Calculated properties

crystal; symmetry; experiment; functional; result
Zr₁₂Sn₂RuO₂₈(AsO₄); I-42m; -; r²SCAN; "density 6.22 g/cm³; cohesive energy 6.76 eV/atom"
Rh2FeGa; P21; -; r²SCAN; "density 9.95 g/cm³; energy above competing phases 185 meV/atom; cohesive energy 4.96 eV/atom; states at Fermi level 0.49 per eV per atom"
BaLaHf₂N₄; P4/nmm; -; r²SCAN; "density 8.33 g/cm³; cohesive energy 6.34 eV/atom; states at Fermi level 0.156 per eV per atom"
Mo26Sb; Im-3m; -; r²SCAN; "density 10.20 g/cm³; energy above competing phases 22 meV/atom; cohesive energy 5.49 eV/atom; states at Fermi level 0.54 per eV per atom"
CaO₂; I4/mcm; CaO2 (I4/mmm): density = 3.23 g/cm³; r²SCAN; "density 3.50 g/cm³; energy above competing phases 115 meV/atom; cohesive energy 4.63 eV/atom"
RhSbS; P213; density = 7.79 g/cm³ (pyrite type, 298 K, ordered, X-ray density); r²SCAN+rVV10; "density 7.71 g/cm³; energy above competing phases -135 meV/atom; cohesive energy 4.59 eV/atom"
K3IrO5; P1; -; r²SCAN; "density 4.08 g/cm³; energy above competing phases 13 meV/atom; cohesive energy 3.96 eV/atom"
LaCdB₅O₁₀; P2₁/c; -; r²SCAN; "density 4.62 g/cm³; energy above competing phases -15 meV/atom; cohesive energy 6.49 eV/atom"
KLa₁₆Au₂₄Al₇; Cm; -; r²SCAN; "density 10.15 g/cm³; cohesive energy 4.38 eV/atom; states at Fermi level 0.611 per eV per atom"
Bi2Se2S; Pnma; -; r²SCAN+rVV10; "density 7.33 g/cm³; energy above competing phases 13 meV/atom; cohesive energy 3.15 eV/atom"
LaCuTe₂; Pnma; -; r²SCAN+rVV10; "density 6.79 g/cm³; energy above competing phases 41 meV/atom; cohesive energy 4.53 eV/atom"
Ba2Gd5Sb3Te4; I4/mmm; -; r²SCAN; "density 6.76 g/cm³; energy above competing phases 99 meV/atom; cohesive energy 4.49 eV/atom; states at Fermi level 0.37 per eV per atom"
La₂Ac₂AlN₃; I4mm; -; r²SCAN; "density 7.53 g/cm³; energy above competing phases 48 meV/atom; cohesive energy 5.25 eV/atom; states at Fermi level 0.37 per eV per atom"
Ta₃Ni₇Sb₂; P-4m2; -; r²SCAN; "density 10.71 g/cm³; energy above competing phases 174 meV/atom; cohesive energy 5.28 eV/atom; states at Fermi level 0.59 per eV per atom"
Al₄SnTe₄; I-4; -; r²SCAN+rVV10; "density 4.39 g/cm³; energy above competing phases -2 meV/atom; cohesive energy 3.56 eV/atom"
HgCd₂ZnO₄; P1; -; r²SCAN; "density 8.62 g/cm³; energy above competing phases 66 meV/atom; cohesive energy 3.01 eV/atom"
SrIr₈O₂₀; P-42₁m; -; r²SCAN; "density 8.94 g/cm³; energy above competing phases 59 meV/atom; cohesive energy 4.96 eV/atom"
NH₄InSeS; C2; -; r²SCAN+rVV10; "density 3.24 g/cm³; cohesive energy 3.32 eV/atom"
InSbO₄; P2/c; InSbO4 (tetragonal, P42/mnm): density = 6.89 g/cm³ (calculated from lattice parameters); r²SCAN; "density 6.89 g/cm³; energy above competing phases 10 meV/atom; cohesive energy 4.43 eV/atom"
Pb₂Hf₄O₁₁; P-1; -; r²SCAN; "density 9.64 g/cm³; energy above competing phases 77 meV/atom; cohesive energy 6.60 eV/atom"
Mn₄OsPd₂₇; Pm-3m; -; r²SCAN; "density 11.49 g/cm³; energy above competing phases 28 meV/atom; cohesive energy 4.29 eV/atom; states at Fermi level 1.18 per eV per atom"
Ti₃PtC₂; P6₃/mmc; -; r²SCAN; "density 8.27 g/cm³; energy above competing phases 36 meV/atom; cohesive energy 6.78 eV/atom; states at Fermi level 0.58 per eV per atom"
MoPt2-type VNi₂; -; -; r²SCAN; "density 8.40 g/cm³; energy above competing phases -11 meV/atom; cohesive energy 4.86 eV/atom; states at Fermi level 0.82 per eV per atom"
NbO(AsO₄); Pnma; -; r²SCAN; "density 3.72 g/cm³; energy above competing phases 10 meV/atom; cohesive energy 5.46 eV/atom"
Gd₈Si₄O₁₉; P2₁; -; r²SCAN; "density 6.74 g/cm³; energy above competing phases 23 meV/atom; cohesive energy 6.88 eV/atom"
Ti2VP3O14; R-3; -; r²SCAN+U; "density 2.79 g/cm³; energy above competing phases 42 meV/atom"
Ba₂ScTeO₆; Fm-3m; -; r²SCAN; "density 6.25 g/cm³; energy above competing phases 93 meV/atom; cohesive energy 5.41 eV/atom; states at Fermi level 0.29 per eV per atom"
Ba₇Al₂Se₉; P312; -; r²SCAN+rVV10; "density 4.46 g/cm³; energy above competing phases 108 meV/atom; cohesive energy 4.60 eV/atom"
Li₂PbW₃O₁₂; P2/c; -; r²SCAN+U; "density 7.68 g/cm³; energy above competing phases 11 meV/atom"
Ca₃Zn₂As₂Se₂; R-3m; -; r²SCAN+rVV10; "density 4.52 g/cm³; energy above competing phases 2 meV/atom; cohesive energy 3.88 eV/atom"
CoNiSi₂; P2₁/m; -; r²SCAN; "density 6.16 g/cm³; cohesive energy 5.13 eV/atom; states at Fermi level 0.333 per eV per atom"
Nb₇C₆Sb₂; P-3m1; -; r²SCAN; "density 7.52 g/cm³; energy above competing phases 51 meV/atom; cohesive energy 6.94 eV/atom; states at Fermi level 0.49 per eV per atom"